First-principles data

## Ca4SO3 (Pm-3m, cubic)
DFT (PBEsol) results
remark: doubtful: the cell and its end members may not have kept one structure
alloy formation enthalpy from the Fm-3m parent compounds CaO and CaS: 247.6 meV/atom

## Ca2SO (P4/mmm, tetragonal)
DFT (PBE) results
remark: doubtful: it includes the strain energy of another functional's geometry
alloy formation enthalpy from the Fm-3m parent compounds CaO and CaS: 264.4 meV/atom